First-principles data

the gas-phase dissociative electron attachment e⁻ + InH2(tBu) → InH(tBu) + H⁻
functional: CCSD(T)//ωB97X-D3(BJ)
remark: not checked against measurements
thermochemical threshold energy at 0 K: 2.23 eV

gas-phase dissociative ionization e⁻ + GeMe3(OSiH3) → GeMe2(OSiH3) + CH3⁺ + 2 e⁻
functional: B2GP-PLYP-D3(BJ)//ωB97X-D3(BJ)
remark: not checked against measurements
thermochemical threshold energy at 0 K: 13.17 eV

gas-phase DEA pathway of W(CO)4(OH2) with W(CO)4⁻ as the ionic fragment and H2O as the neutral fragment
functional: PBE0-D3(BJ)//ωB97X-D3(BJ)
remark: not checked against measurements
thermochemical threshold energy at 0 K: -0.90 eV

the gas-phase dissociative electron attachment e⁻ + MgEt(OH) → MgEt + OH⁻
functional: ωB97M-V//ωB97X-D3(BJ)
remark: not checked against measurements
thermochemical threshold energy at 0 K: 3.03 eV

the gas-phase dissociative electron attachment e⁻ + AcOMe → OAc + CH3⁻, parent molecule: methyl acetate
functional: CCSD(T)//ωB97X-D3(BJ)
remark: not checked against measurements
thermochemical threshold energy at 0 K: 3.67 eV

gas-phase dissociative electron attachment e⁻ + GaMe3(OMe2) → GaMe3⁻ + Me2O
functional: r2SCAN-D4//ωB97X-D3(BJ)
remark: not checked against measurements
thermochemical threshold energy at 0 K: 0.58 eV

the gas-phase dissociative electron attachment e⁻ + MoCl5(NMe3) → MoCl4(NMe3)⁻ + Cl
functional: PBE0-D3(BJ)//ωB97X-D3(BJ)
remark: not checked against measurements
thermochemical threshold energy at 0 K: -0.86 eV

dissociative ionization of gaseous GeF3(NH2) to GeF3⁺ + NH2 + 2e⁻ by electron impact
functional: CCSD(T)//ωB97X-D3(BJ)
remark: not checked against measurements
thermochemical threshold energy at 0 K: 14.02 eV